* La₅RuSn₂(100) surface (Pbam), La termination above La and Sn: r2SCAN meta-GGA outward displacement of the outermost La atoms relative to the slab centre -0.05 Å
* AgInMgSe₃(010) surface (Cm), AgInMgSe3 termination above AgInMgSe3: r2SCAN+rVV10 outward displacement of the outermost In atoms relative to the slab centre -0.54 Å, outward displacement of the outermost Ag atoms relative to the slab centre -0.66 Å, outward displacement of the outermost Mg atoms relative to the slab centre -0.51 Å
* calcium zirconium phosphate (CaZr₄(PO₄)₆) (R3̄), (011̄2)-oriented surface, P termination above O: r2SCAN meta-GGA outward displacement of the outermost P atoms relative to the slab centre 0.36 Å
* CaZnSn (P63/mmc), (10-10) surface, ending in Zn (out of ZnSn) over Sn (out of ZnSn) and 2 Ca: r2SCAN meta-GGA outward displacement of the outermost Zn atoms relative to the slab centre -0.29 Å
* PuCoAl (Amm2), (010) surface, ending in Pu over Co: r2SCAN meta-GGA outward displacement of the outermost Pu atoms relative to the slab centre -0.04 Å
* Bi2NiO6 (P42/mnm), (001) surface, ending in half a plane of NiO2 over BiO2: r2SCAN meta-GGA outward displacement of the outermost Ni atoms relative to the slab centre -0.18 Å
* Ba2CaUO6 (P21/c), (010) surface, ending in O over O and Ba2CaUO2: r2SCAN meta-GGA outward displacement of the outermost O atoms relative to the slab centre -0.36 Å
* LuRh3B (Pm-3m), (111) surface, ending in half a plane of B over LuRh3: r2SCAN meta-GGA outward displacement of the outermost B atoms relative to the slab centre -0.11 Å
* CoFe₅(101̄0) surface (P3̄m1), 2 Fe termination above FeCo: r2SCAN meta-GGA outward displacement of the outermost Fe atoms relative to the slab centre -0.06 Å
* Ba₃GaO(001) surface (Pnma), 2 Ba termination above Ba: r2SCAN+rVV10 outward displacement of the outermost Ba atoms relative to the slab centre -0.34 Å
* Ga₄O₉Sr₃(100) surface (P1̄), O termination above Sr: r2SCAN meta-GGA outward displacement of the outermost O atoms relative to the slab centre -0.10 Å
* metavariscite (AlPO₄·2H₂O), (001)-oriented surface, half a plane of H termination above O, H, O, O, PH, AlO, O, H, O and OH: r2SCAN meta-GGA outward displacement of the outermost H atoms relative to the slab centre -0.09 Å
* CaLa5In3 (P-62m), (10-11) surface, ending in half a plane of LaIn over La: r2SCAN meta-GGA outward displacement of the outermost In atoms relative to the slab centre -0.47 Å, outward displacement of the outermost La atoms relative to the slab centre -0.22 Å
* fluorite-type CuAl2 (Fm-3m), (110) surface, ending in CuAl2 over CuAl2: r2SCAN meta-GGA outward displacement of the outermost Cu atoms relative to the slab centre -0.03 Å, outward displacement of the outermost Al atoms relative to the slab centre -0.04 Å
* CuNbO₃(110) surface (C2/m), O termination above O and NbO: r2SCAN meta-GGA outward displacement of the outermost O atoms relative to the slab centre 0.02 Å
* PuSi (Pnma), (100) surface, ending in Pu over Si: r2SCAN meta-GGA outward displacement of the outermost Pu atoms relative to the slab centre -0.16 Å
* LaCr2Si2C (P4/mmm), (101) surface, ending in half a plane of CrC over Si: r2SCAN meta-GGA outward displacement of the outermost Cr atoms relative to the slab centre -0.12 Å, outward displacement of the outermost C atoms relative to the slab centre -0.07 Å
* Ba₃GeO₅(100) surface (P4/ncc), Ba termination above O: r2SCAN meta-GGA outward displacement of the outermost Ba atoms relative to the slab centre -0.37 Å
* pyrite-type silicon diarsenide(100) surface, As termination above Si: r2SCAN meta-GGA outward displacement of the outermost As atoms relative to the slab centre 0.17 Å
* B₄Rh₄Th(101) surface (P4₂/nmc), half a plane of Th₂B₂ termination above Rh: r2SCAN meta-GGA outward displacement of the outermost Th atoms relative to the slab centre -0.17 Å, outward displacement of the outermost B atoms relative to the slab centre -0.34 Å
* HgIn₂Te₂(001) surface (P2₁/m), Hg termination above InTe: r2SCAN+rVV10 outward displacement of the outermost Hg atoms relative to the slab centre -0.04 Å
* beta-gallium sesquioxide(100) surface, O termination above GaO: r2SCAN meta-GGA outward displacement of the outermost O atoms relative to the slab centre -0.03 Å
* Au₂GaY(101̄0) surface (P6₃/mmc), half a plane of Ga termination above YAu₂: r2SCAN meta-GGA outward displacement of the outermost Ga atoms relative to the slab centre 0.11 Å
* FeSc₃Si₃(100) surface (C2/m), half a plane of Sc termination above half a plane of Si, half a plane of Si, half a plane of ScFe, half a plane of ScFe, half a plane of Si, Si, Sc, half a plane of Si, half a plane of Sc and Sc: r2SCAN meta-GGA outward displacement of the outermost Sc atoms relative to the slab centre -0.23 Å